Simulation summary

Calculations on an interstitial boron atom (B_i) in 4H-SiC (4H polytype, charge 0, spin 1/2, about Cs symmetry, nucleus: C with 4 Si at 1.88 to 1.91 Å, 2.99 Å from the atom with the most spin) with HSE06 hybrid DFT (remark: this charge is never the stable one) yield a smallest-magnitude principal value of the ¹³C hyperfine tensor of 9.99 MHz, an A(¹³C) principal value (second largest in magnitude) of 10.1 MHz, a largest-magnitude principal value of the ¹³C hyperfine tensor of 13.0 MHz and a core spin-polarisation contribution to the ¹³C Fermi contact term of -0.01 MHz.